bare W(110), surface W atom (bonded to 10 W, and to C of the adsorbate; level with the adsorbate-free surface's top heavy atom; one of 3 alike) beside the adsorbed product of the step Ru(dmbd)(CO)3 → Ru(dmbd)(CO)2* + CO* (dmbd = 2,3-dimethylbutadiene), coverage 0.88 per nm²; r2SCAN+rVV10 (remark: the product may have lower forms); lower end of the W–W bond-length range 2.68 Å; largest bonded W–W distance 3.18 Å; W–C(ads) bond length 1.96 Å